Calculated properties

1. ScBr2I in C2/m: rVV10 directionally averaged hole effective mass (harmonic mean) 0.665 m0, modulus of rigidity (Hill average) 8.10 GPa, Young's modulus E in the Hill approximation 21.11 GPa, polycrystalline Poisson's ratio ν (Hill average) 0.304
2. ScAu2Al in Fm-3m, (110) surface, 11.5 Å film: MS-B86bl E_vac − E_F 3.89 eV
3. Sn3Ag12Au in Amm2: LDA DOS within ~0.4 eV of E_F 0.286 states/eV per atom
4. CuSc3O in Cmcm, (110) surface, 6.3 Å film: HSE06 calculated band gap 0.00 eV
5. Ra2SrPo3 in P-3m1: PET-MAD-S 1.6 (machine-learned potential) formation energy -1.80 eV atom⁻¹
6. Al7P2As5 in Imm2, neutral vacant As site (Va_As) (site 3 of 3), 28-atom cell: PBEsol (remark: doubtful) net spin magnetization integrated over the cell 0.500 μB, largest local magnetic moment (spin contribution) 0.050 μB
7. Zn2MgSe2Te in Cm, (010) surface, 6.2 Å film: LDA (remark: doubtful: it includes the strain energy of another functional's geometry) surface energy γ 0.51 J/m2
8. ordered Cs0.75Rb0.25MgP in I4mm: TPSS (remark: doubtful) directionally averaged hole effective mass (harmonic mean) 0.834 m0